First-principles data

Within r2SCAN with HSE06 band edges, the point defect Sn$_\text{Ta}$ in orthorhombic tritantalum pentanitride (site 8f at 0 0.13 0.56, in equilibrium with the phases into which the crystal would decompose) is found to have a formation energy with Fermi level at valence band top (charge +3) of 2.96 eV, a formation energy with Fermi level at valence band top (charge +2) of 3.74 eV and a formation energy with Fermi level at valence band top (charge -1) of 4.70 eV.

InS [P-6m2] was studied in HSE06, where its theoretical layer band gap equals 2.76 eV.

The point defect V$_\text{Te}$ in CsNaTe [No. 129] (in the growth that favours it most) was studied in r2SCAN+rVV10 with HSE06 band edges (remark: further charges may be stable), where its formation energy with Fermi level at valence band top (charge +2) equals -2.54 eV, its formation energy with Fermi level at valence band top (charge +1) equals -1.51 eV and its formation energy with Fermi level at valence band top (charge 0) equals 0.61 eV.

A random alloy of Cu2CdSnTe3S [I-42m] was studied in r2SCAN+rVV10, where its formation energy equals -0.29 eV per atom.